Simulation summary

r2SCAN+U and HSE06 predicts that gillardite (Cu3Ni(OH)6Cl2) has a strongest infrared line of 3437 cm-1, a strongest infrared line's intensity of 7369 km/mol, a total infrared intensity of 14277 km/mol and a highest polar longitudinal frequency of 3526 cm-1. PBEsol+U predicts that orthorhombic europium zirconium sulfide EuZrS3 in Pnma has a strongest infrared line of 297 cm-1, a strongest infrared line's intensity of 937 km/mol, a total infrared intensity of 5755 km/mol and a highest polar longitudinal frequency of 389 cm-1. r²SCAN gives TaVO5 in P21/c a strongest infrared line of 728 cm-1, a strongest infrared line's intensity of 2446 km/mol, a total infrared intensity of 16739 km/mol and a highest polar longitudinal frequency of 1070 cm-1. r2SCAN and HSE06 gives BaCuPd2F8 in P-1 a strongest infrared line of 488 cm-1, a strongest infrared line's intensity of 852 km/mol, a total infrared intensity of 2603 km/mol and a highest polar longitudinal frequency of 613 cm-1.